Computed values

Crystal; Space group; System; Functional; Result
Zn4Te3Se; P-43m; (100) face, terminated by a half layer of Zn over TeSe, from the bulk band edges; r2SCAN+rVV10; electron affinity 3.69 eV
Rb2Cu(H2P2O7)2·2H2O; P-1; (100) face, terminated by H (out of HO) over O (out of HO) and Rb, from the bulk band edges; r2SCAN meta-GGA; electron affinity 3.95 eV
YBiAs2O8; I-4m2; (101) face, terminated by Y over 2 O, from the bulk band edges; HSE06 hybrid DFT; ionization potential 6.06 eV
LSO (Lu2SiO5); -; lutetium interstitial (Lu_{i}); r2SCAN with HSE06 band edges; "transition level above valence band (0/-1) 5.88 eV; transition level below conduction band (0/-1) 0.37 eV"
wurtzite InN; P63mc; nitrogen antisite on the indium site (N_{In}), assuming phase equilibrium with the bulk decomposition products; r2SCAN with HSE06 band edges; formation energy with Fermi level at valence band top (charge +1) 5.89 eV
ZrP2O6F2; P-3m1; (0001) face, terminated by F over P; r2SCAN+rVV10; outer atoms move out from slab middle (F) 0.01 Å
La5Ge6; Cmmm; (001) face, terminated by La3Ge2 over La2Ge4; r2SCAN meta-GGA; work function 3.17 eV
Sc4Se3S2; C2/m; -; r2SCAN meta-GGA; volume 21.5 Å³ per atom